At the DFT-PBEsol level, CeSnO4 [P4/mmm, tetragonal] (-4.5% biaxial strain in the (001) plane) (remark: without LO-TO splitting) shows a top zone-centre optical mode of 625 cm^-1. According to DFT-r2SCAN, Fe8Co2SnSi [I4/mmm, tetragonal] has a mean atomic volume of 12 Å^3/atom. At the DFT-r2SCAN level, NaLiCdTiO4 [I-4, tetragonal] (-3% biaxial strain in the (001) plane) shows a mean atomic volume of 13 Å^3/atom. According to DFT-PBEsol, LiInSe2 [I41/amd] has an electron effective mass of 0.45 m_0. At the N12 level, Be2HgZnTe4 [Pmm2] shows an incompressibility of 46 GPa. According to DFT-PBEsol, NbRuIrCo [Pmmm, orthorhombic] (at 6 GPa) has a mean atomic volume of 13 Å^3/atom. According to WC, BaAgGaSn2 [I4mm, tetragonal] has an E_form of -0.5 eV atom⁻¹. According to DFT-HSE06, BaSr5Zr6O18 [P-6m2, hexagonal] has an E_form of -3.3 eV atom⁻¹.